A neutral Al interstitial (Alᵢ) in orthorhombic Al₃Ga₄As₇ (Imm2) (28 atoms per supercell, pure elements as reference) was studied in MS1 (remark: doubtful: it includes the strain energy of another functional's geometry), where its defect formation energy equals 3.66 eV.